DFT results

## C_O close to the interface of the a-SiO2/a-InGaZnO4 heterostructure, model no. 2, 3.4 angstroms inside the InGaZnO4 (amorphous) from interface 2
TASK results
remark: one site in one model; shallow levels aren't counted; includes a wider rearrangement of the stack; its depth differs with its charge
equilibrium charge state for E_F = E_VBM of a-InGaZnO4: 6 e
defect charge state with the Fermi level at the conduction band edge of amorphous InGaZnO4: -2 e